| crystal | system | functional | remark | common logarithm of the forward rate per second at 125 °C | common logarithm of the forward rate per second at 400 °C | log10 of the reverse rate per second at 125 °C | log10 of the reverse rate per second at 400 °C |
|---|---|---|---|---|---|---|---|
| interfacial Si dangling bond with two Si and one O neighbours at SiO2 on Si0.75Ge0.25(001) coherently strained to Si | 0.7 Å into the Si0.75Ge0.25 from interface 2, total charge 0, reaction: Si-F → bare Si + F in a nearby bond | HSE06 + transition-state theory with a kT/h prefactor | one path at one site in one model; a lower spin state wasn't relaxed; not checked against measurements | -24.0 | -8.7 | 2.5 | 7.0 |
| Si dangling bond (back-bonded to two Ge and one O) near the HfO2/SiO2/Si0.75Ge0.25(001) interface with Si0.75Ge0.25 strained to Si | 0.4 Å into the Si0.75Ge0.25 from interface 4, the lower (001) face of Si0.75Ge0.25 against SiO2, total charge 0, reaction: Si-F → bare Si + F in a nearby bond | HISS + transition-state theory with a kT/h prefactor | one path at one site in one model; the bonds that change differ from those named; not checked against measurements | -22.4 | -7.7 | 3.6 | 7.6 |